DFT results

Compound  Symmetry  Case  Theory  Remark  Result
SnAgNi₂ (1 0 0) surface  Ama2, No. 40  4.4 Å thin film  DFT-HSE06  -  DOS within ~0.2 eV of EF 0.405 states/eV per atom
CuNiYSi₂ (1 0 0) surface  I4̄m2, No. 119  5.9 Å thin film  DFT-HSE06  -  DOS within ~0.2 eV of EF 0.426 states/eV per atom
Ga₂CuAu₃ (0 0 1) surface  Pmmn, No. 59  10.8 Å thin film  DFT-PBEsol  -  DOS within ~0.2 eV of EF 0.324 states/eV per atom
Al₂IrLa  R3m, No. 160  -  vdW-DF3-opt2  -  DOS within ~0.2 eV of EF 0.700 states/eV per atom; mean Fermi velocity ⟨vF⟩ 3.816 10⁵ m/s
Cu₄Ru₂La₃ (0 1 0) surface  C2/m, No. 12  8.4 Å thin film  DFT-HSE06  -  DOS within ~0.2 eV of EF 0.304 states/eV per atom
Cu₂AgCo  R3m, No. 160  -  DFT-r2SCAN  -  DOS within ~0.2 eV of EF 0.454 states/eV per atom; mean Fermi velocity ⟨vF⟩ 5.922 10⁵ m/s; spin polarization P close to the Fermi level -39.34 %; maximum local spin moment 2.035 μ_B
LaBa₈  I4/mmm, No. 139  -  r2SCAN+SOC  -  DOS within ~0.2 eV of EF 1.674 states/eV per atom
CuCaP₂  -  (100)-oriented film, ~10 Å thick, indexed on the ordered crystal's axes  HSEsol  doubtful  DOS within ~0.2 eV of EF 0.235 states/eV per atom
Al₂Ir₆B (1 1 1) surface  Fm3̄m, No. 225  9.1 Å thin film  r2SCAN+rVV10  -  DOS within ~0.2 eV of EF 0.831 states/eV per atom
AlB2-type gadolinium diboride (112̄0) surface  -  8.2 Å thin film  DFT-HSE06  -  DOS within ~0.2 eV of EF 0.270 states/eV per atom; spin polarization P close to the Fermi level -12.91 %; maximum local spin moment 7.127 μ_B
InMnTi₂ (1 1 0) surface  P4/mmm, No. 123  8.5 Å thin film  DFT-PBEsol  -  DOS within ~0.2 eV of EF 0.833 states/eV per atom
Ni₂TiSi₆  P3̄m1, No. 164  -  DFT (LDA)  -  DOS within ~0.2 eV of EF 0.411 states/eV per atom
ReMoS₃Se  Cm, No. 8  -  optB86b-vdW  -  DOS within ~0.2 eV of EF 0.493 states/eV per atom
BiRu₂O₆  P3̄1m, No. 162  -  DFT-r2SCAN  -  DOS within ~0.2 eV of EF 0.814 states/eV per atom
FeB-type TiSi  Pnma  (110) surface, 4.7 Å film  DFT-HSE06  -  DOS within ~0.2 eV of EF 0.519 states/eV per atom
Al₆Cu₃Co  P3m1, No. 156  -  DFT-PBEsol  -  DOS within ~0.2 eV of EF 0.193 states/eV per atom
V2W  P63/mmc  (10-10) surface, 8.5 Å film  DFT-HSE06  -  DOS within ~0.2 eV of EF 0.604 states/eV per atom
strontium mononitride (0 1 0) surface  C2/m, No. 12  9.3 Å thin film  optB88-vdW  -  DOS within ~0.2 eV of EF 0.494 states/eV per atom
Sn₆AuCo (112̄0) surface  R3̄, No. 148  12.6 Å thin film  DFT-HSE06  -  DOS within ~0.2 eV of EF 0.400 states/eV per atom
InLa₃Mg₂ (1 1 0) surface  P4/mmm, No. 123  8.3 Å thin film  DFT-r2SCAN  -  DOS within ~0.2 eV of EF 1.142 states/eV per atom
CuPdSr₂As₂ (112̄0) surface  P6̄m2, No. 187  4.2 Å thin film  r2SCAN+rVV10  doubtful  DOS within ~0.2 eV of EF 0.737 states/eV per atom
Mo₅W₂ (1 0 1) surface  I4/mmm, No. 139  9.3 Å thin film  DFT-r2SCAN  doubtful  DOS within ~0.2 eV of EF 0.746 states/eV per atom
Sc2SeS  R3m  (11-20) surface, 7.3 Å film  WC  -  DOS within ~0.2 eV of EF 0.705 states/eV per atom
TiZrAs  -  (100)-oriented film, ~8 Å thick, outermost Ti replaced by Sc  DFT-r2SCAN  -  DOS within ~0.2 eV of EF 0.729 states/eV per atom; spin polarization P close to the Fermi level 17.39 %; maximum local spin moment 0.825 μ_B